Simulation summary

Crystal, Symmetry, System, Method, Remark, Result
tetragonal SrPdAgAsSb, P4/nmm, in the SrPdCuAsSb lattice, GGA-PBEsol, -, mean density of states in a window of roughly ±0.2 eV centred on EF 0.334 states/eV per atom
tetragonal ZrAlFe2Ir2Ga2, P-4m2, -, GGA-PBEsol, -, mean density of states in a window of roughly ±0.2 eV centred on EF 0.460 states/eV per atom
tetragonal Sc3CoPt2 intermetallic, P4/mmm, "(001) plane strained biaxially by +1.5%, remaining dimensions unchanged", SCAN, -, mean density of states in a window of roughly ±0.2 eV centred on EF 0.388 states/eV per atom
Zr2Mn3Ga, R-3m, at 5 GPa, HSE, -, mean density of states in a window of roughly ±0.2 eV centred on EF 0.485 states/eV per atom
Sc4Pt3Zn, P4/mmm, -, DFT-LDA, -, mean density of states in a window of roughly ±0.2 eV centred on EF 0.602 states/eV per atom
Sc3Pb7, Cmmm, on the lattice of Gd3Pb7, r²SCAN, -, mean density of states in a window of roughly ±0.2 eV centred on EF 0.573 states/eV per atom
beta-tungsten monoboride, Cmcm, +2.4% (001) biaxial strain, GGA-PBEsol, -, mean density of states in a window of roughly ±0.2 eV centred on EF 0.441 states/eV per atom; Fermi velocity averaged over the Fermi surface 6.410 10⁵ m/s; strain energy per atom 20.24 meV per atom; average in-plane stress (σxx + σyy)/2 (tensile > 0) 12.73 GPa
ScRuZn5, P4/mmm, -, GGA-PBEsol, -, mean density of states in a window of roughly ±0.2 eV centred on EF 0.599 states/eV per atom
tetragonal Ti4CoCu intermetallic, P4/mmm, in the Ti4CoAg lattice, r²SCAN, -, mean density of states in a window of roughly ±0.2 eV centred on EF 0.713 states/eV per atom; spin polarisation in the vicinity of the Fermi level 6.43 %; maximum atom-resolved spin moment 1.301 μB
orthorhombic PtCo4Ni3 intermetallic, Pmm2, +1% (010) biaxial strain, HISS, "doubtful: the cells may be in different spin or electronic states, so their differences needn't come from the stated change", mean density of states in a window of roughly ±0.2 eV centred on EF 0.293 states/eV per atom; spin polarisation in the vicinity of the Fermi level -29.59 %; maximum atom-resolved spin moment 2.262 μB
tetragonal Rh4Ir2In2BC, I4/mmm, -, GGA-PBEsol, -, mean density of states in a window of roughly ±0.2 eV centred on EF 0.508 states/eV per atom; isotropic shear modulus μ (Hill approximation) 92.43 GPa; polycrystalline Young's modulus (Hill) 246.0 GPa; elastic tensor component C11 334.4 GPa; elastic tensor component C12 217.7 GPa; elastic tensor component C13 153.8 GPa
cubic ordered Mo0.375W0.625, Im-3m, -, r²SCAN+D3(BJ)-ATM, -, mean density of states in a window of roughly ±0.2 eV centred on EF 0.475 states/eV per atom